Calculated properties

| Crystal | Space group | Case | Theory | Result | experimental value |
|---|---|---|---|---|---|
| Sc$_{4}$RuBr$_{6}$ | Pbam | - | r2SCAN+rVV10 | volumetric mass density 4.06 g/cm3; energy relative to the most stable decomposition products 46 meV atom⁻¹; E$_{coh}$ 4.50 eV per atom | - |
| LiRhAl$_{2}$ | Cmcm | - | r²SCAN | calculated bandgap energy 0.00 eV | - |
| AlRuO$_{4}$ | I4$_{1}$md | (100) face | r²SCAN | work function Φ 6.69 eV | - |
| CuAl$_{3}$ | P4/mmm | - | r²SCAN | calculated bandgap energy 0.00 eV | - |
| BaAu2SnS4 | I222 | - | r²SCAN | volume per atom 26.8 Å³/atom | - |
| Ho2Ni2Cu | Immm | (001) surface, no spin | r²SCAN | surface formation energy 1.37 J m-2 | - |
| IrSiTe | Fdd2 | (110) face | r2SCAN+rVV10 | work function Φ 4.74 eV | - |
| CuInTeS | Cc | (010) face | r2SCAN+rVV10 | surface formation energy 0.53 J m-2 | - |
| beta-CsBiS$_{2}$ | - | - | DD-r2SCANH with spin-orbit coupling | calculated bandgap energy 2.66 eV | band gap = 1.43 eV (β, CsSbS2 type) |
| Pd$_{8}$GeS | P$\bar{4}$ | - | r2SCAN+rVV10 | shear modulus μ 37 GPa; Young's modulus (Y) 102 GPa | - |
| CeHfSi$_{2}$O$_{8}$ | I$\bar{4}$m2 | - | r²SCAN | volumetric mass density 5.95 g/cm3; energy relative to the most stable decomposition products 48 meV atom⁻¹; E$_{coh}$ 6.90 eV per atom | - |
| HfTa2MoRe4 | I4/mmm | - | r²SCAN | ΔH$_{f}$ -0.36 eV per atom | - |